Simulation summary

crystal, system, functional, remark, result
an O vacancy near the interface of amorphous HfO2 on amorphous Al2O3, "3.0 Å into the amorphous HfO2 from interface 2, at a site bonded to 2 Hf", TASK, one site in one model; shallow levels aren't counted; a lower structure may be missing, "stable defect charge at EF − EV = 0, with EV that of a-HfO2 2 e; q(EF = E_CBM), a-HfO2 0.00 e"
gas-phase reaction Ni(tmeda)Cl2 → Ni(tmeda)Cl + Cl, tmeda: tetramethylethylenediamine, optB88-vdW//PBE0-D3(BJ), not checked against measurements, "heat of reaction, ΔH, at 298 K 313.8 kJ mol⁻¹"
the reaction Ta(NH3)I3* → TaI3* + NH3* on N-terminated ε-TaN(10-11), -, rev-vdW-DF2, "this method missed its lab check; only an estimate, as no saddle converged", "ETS − EIS, with the adsorbed reactant as initial state 0.65 eV"
Zr vacancy on Al-terminated L12 Al3Zr(110), "most stable termination, unreconstructed", DFT (PBEsol), not checked against measurements, 300 °C effective formation energy referred to the bulk crystal at stoichiometry 1.46 eV